Within HSE06, intermetallic CuPd2Al4 (Cmmm) (remark: doubtful: it includes the strain energy of another functional's geometry) is found to have a ΔE_f of -0.68 eV atom⁻¹.
gallium gold antimonide (GaAu2Sb) (R-3m) was studied in LAK (remark: doubtful: it includes the strain energy of another functional's geometry), where its ΔE_f equals 0.03 eV atom⁻¹.
magnesium zinc cadmium telluride (Mg2ZnCdTe4) (I-4) was studied in MACE-MPA-0 (machine-learned potential), where its ΔE_f equals -0.69 eV atom⁻¹.
HfInS (P4/nmm) was studied in PET-OMAD-S (machine-learned potential), where its ΔE_f equals -0.77 eV atom⁻¹.
ZrMo2NbN4 (P4/mmm) was studied in SevenNet-0 (machine-learned potential), where its ΔE_f equals -0.72 eV atom⁻¹.
Within PET-OMat-S (machine-learned potential), Ag2LiRhH6 (P-3m1) is found to have a ΔE_f of -0.09 eV atom⁻¹.
CdZnGeO4 (Pmc21) was studied in HSE06 (remark: doubtful: it relaxed to a cell whose proportions differ from the given one's by over 8%), where its ΔE_f equals -1.35 eV atom⁻¹.
antiperovskite ZnMn3N (Pm-3m) was studied in PBEsol, where its ΔE_f equals -0.30 eV atom⁻¹.
Within r2SCAN+rVV10, intermetallic CaLaCu (Cmcm) is found to have a ΔE_f of -0.07 eV atom⁻¹.
Within r2SCAN, BaAs2P (C2/m) is found to have a ΔE_f of -0.79 eV atom⁻¹.
intermetallic Cu2Au (Immm) was studied in HSE06 (remark: doubtful: it includes the strain energy of another functional's geometry), where its ΔE_f equals -0.06 eV atom⁻¹.
Within HSE06, PdBaAsO6 (P312) is found to have a ΔE_f of -1.21 eV atom⁻¹.
Within PBEsol, strontium indium gallium selenide (SrInGaSe4) (I222) is found to have a ΔE_f of -0.99 eV atom⁻¹.
intermetallic Pt4AuCu (P4/mmm) was studied in HSE06 (remark: doubtful: it includes the strain energy of another functional's geometry), where its ΔE_f equals -0.04 eV atom⁻¹.
Within PBEsol, Ga3InP3Sb (Pm) is found to have a ΔE_f of -0.21 eV atom⁻¹.
Au4TeSe (P4mm) was studied in rVV10, where its ΔE_f equals 0.04 eV atom⁻¹.
Within PBEsol, intermetallic Ta3Rh (Fm-3m) is found to have a ΔE_f of -0.22 eV atom⁻¹.
intermetallic Mg2Pd2Zn (Immm) was studied in optB88-vdW (remark: doubtful: it includes the strain energy of another functional's geometry), where its ΔE_f equals -0.59 eV atom⁻¹.
WZr2TiN2 (Amm2) was studied in LDA (remark: doubtful: it includes the strain energy of another functional's geometry), where its ΔE_f equals -1.44 eV atom⁻¹.
Within SevenNet-0 (machine-learned potential), TiRuCoGa (F-43m) is found to have a ΔE_f of -0.61 eV atom⁻¹.
Within MACE-MPA-0 (machine-learned potential), SnZn2SiAsP3 (P1) is found to have a ΔE_f of -0.24 eV atom⁻¹.
strontium yttrium gold sulfide (SrYAuS3) (Cmcm) was studied in r2SCAN, where its ΔE_f equals -1.81 eV atom⁻¹.
Within vdW-DF3-opt1, In5NP2As2 (R3m) is found to have a ΔE_f of -0.05 eV atom⁻¹.
LiHTe (Ama2) was studied in PBEsol, where its ΔE_f equals -0.39 eV atom⁻¹.
Within PBEsol+D3, Cs4Br2IClF4 (Amm2) (remark: doubtful: it includes the strain energy of another functional's geometry) is found to have a ΔE_f of -2.00 eV atom⁻¹.
intermetallic RhIn (P213) was studied in PBEsol, where its ΔE_f equals -0.31 eV atom⁻¹.
lithium silver iodide (Li4AgI5) (R3m) was studied in r2SCAN, where its ΔE_f equals -1.29 eV atom⁻¹.
Within r2SCAN, intermetallic Sc3OsRuAu (I4/mmm) is found to have a ΔE_f of -0.71 eV atom⁻¹.
PtSnS2Se2 (P3m1) was studied in MS2 (remark: doubtful: it includes the strain energy of another functional's geometry), where its ΔE_f equals -0.39 eV atom⁻¹.
Ta6Cr2FeCo3 (Immm) was studied in PBEsol, where its ΔE_f equals -0.11 eV atom⁻¹.
HgBa2O2Cl2 (C2/m) was studied in LDA (remark: doubtful: it includes the strain energy of another functional's geometry), where its ΔE_f equals -2.29 eV atom⁻¹.
Within AM05, MgHgS2 (I-42d) is found to have a ΔE_f of -0.82 eV atom⁻¹.